Task: estimate the DFT (r2SCAN) result for the scandium palladium phosphide Sc$_3$Pd$_4$P$_4$ in Immm.
Answer: imaginary part of the dielectric constant due to interband transitions at 0.5 eV 20, imaginary part of the dielectric constant due to interband transitions at 0.75 eV 22, imaginary part of the dielectric constant due to interband transitions at 1 eV 24, imaginary part of the dielectric constant due to interband transitions at 1.25 eV 18, imaginary part of the dielectric constant due to interband transitions at 1.5 eV 19 and imaginary part of the dielectric constant due to interband transitions at 2 eV 18

Q: What does r2SCAN+rVV10 give for Ba(SeH)I in C2/m?
A: The mean atoms-in-molecules (AIM) charge on Ba is 1.51 e, the mean atoms-in-molecules (AIM) charge on H is -0.08 e, the mean atoms-in-molecules (AIM) charge on Se is -0.66 e and the mean atoms-in-molecules (AIM) charge on I is -0.78 e.

Task: estimate the DFT (r2SCAN) result for Ba4InBi in C2/c.
Answer: Bader volume averaged over Ba sites 42.2 Å3, Bader volume averaged over In sites 57.2 Å3 and Bader volume averaged over Bi sites 68.2 Å3

Task: estimate the DFT (r2SCAN) result for YFe$_2$BC in Cmcm.
Answer: maximum ρλ over the transport axes 77.6 ×10⁻¹⁶ Ω m²